Calculated properties

Rh [Fm-3m], ruthenium atoms randomly occupying rhodium lattice sites, 5.8 per 100 lattice sites by DFT-PBEsol → atomic RMSD from ideal lattice sites 0.01 Å, maximum principal strain across cells, referenced to the volume-matched perfect crystal, with an uncertainty of up to 2 percentage points 0.1 %
Al1 Ru1 [Pm-3m], argon atoms randomly occupying ruthenium lattice sites, 6.1 per 100 lattice sites, or 12% of the Ru sites by DFT-PBEsol (remark: many defects may have changed form on relaxing) → atomic RMSD from ideal lattice sites 0.22 Å, maximum principal strain across cells, referenced to the volume-matched perfect crystal, with an uncertainty of up to 2 percentage points 1.6 %